Task: estimate the HSE12s result for the HfZrBiSb (112̄0) surface (P3̄m1) (6.2-Å-thick slab).
Answer: electronic DOS in a window of about ±0.2 eV centered on the Fermi energy 0.435 states/eV per atom

Task: estimate the r2SCAN result for the Hf₂Cu₂Ga (101) surface (P4/mbm) (13.2-Å-thick slab).
Answer: theoretical E_g 0.00 eV

Q: What does PBEsol give for a Cr dopant on a vanadium site in Sc₂VNi₉ (P4/mmm) (1 out of 4)?
A: The substitution energy is 1.17 eV.

Q: What does HSE06 give for the YNi₄Ga₂Al (112̄0) surface (R3̄m) (4.0-Å-thick slab)?
A: The electronic DOS in a window of about ±0.2 eV centered on the Fermi energy is 0.520 states/eV per atom.

Task: estimate the HSE06 result for W substituting for Sc in ScS (P63/mmc) (1 in 18) (remark: doubtful: it includes the strain energy of another functional's geometry).
Answer: substitution energy 4.13 eV

Task: estimate the PBEsol result for ScHfP₂ (R3̄m) (remark: without LO-TO splitting).
Answer: ω_max(Γ) 361 1/cm

Task: estimate the HISS+SOC result for Al₂BAs₃ (Imm2).
Answer: theoretical lowest direct bandgap 2.096 eV

Q: What does LDA give for an O dopant on a F site (site 3 of 3) in SrWF₅ (C2/c) (1 out of 20)?
A: The theoretical electronic gap between occupied and empty levels is 0.000 eV.

Task: estimate the HSE03 result for a Sc dopant on an Ag site in phi-AgIn₂ (1 out of 8).
Answer: electronic DOS in a window of about ±0.4 eV centered on the Fermi energy 0.403 states/eV per atom

Q: What does PBEsol give for PtAu₅Zn₂ (Pm) (pair in the close arrangement) (remark: doubtful)?
A: The pair interaction energy (negative = attractive) is -0.139 eV.

Q: What does SOGGA11 give for a Se dopant on a Br site in CsBeBr₃ (R3m) (1 out of 27)?
A: The total spin moment m_s of the cell is 1 μ_B and the largest local magnetic moment (spin contribution) is 0.484 μ_B.

Task: estimate the PBEsol result for a Cr dopant on a Ni site (site 1 of 2) in Ni₃GeS₄ (I4̄2m) (1 out of 12).
Answer: electronic DOS in a window of about ±0.4 eV centered on the Fermi energy 0.745 states/eV per atom, near-E_F spin polarization 4.99 % and largest local magnetic moment (spin contribution) 2.336 μ_B